Compound	Symmetry	Theory	Result
Ba₂VO₄	I4/mmm, tetragonal	PBEsol	E_f -2.78 eV/atom
Np₂Se₅	P4₂/nmc, tetragonal	HSE06	D(E) averaged from about 0.4 eV below to about 0.4 eV above EF 0.356 states/eV per atom; spin polarisation of the electronic states near the Fermi level 67.49 %